formula	system	theory	remark	transition level above valence band of GaN (0/-1) [eV]
C on N's site near the interface of Al2O3 on GaN(0001)	1.5 Å into the GaN from interface 1, the Ga face, (0001), of GaN against Al2O3	r²SCAN	one site in one model; a metastable level in HSE06; the same calculation in HSE06 missed its lab check	0.40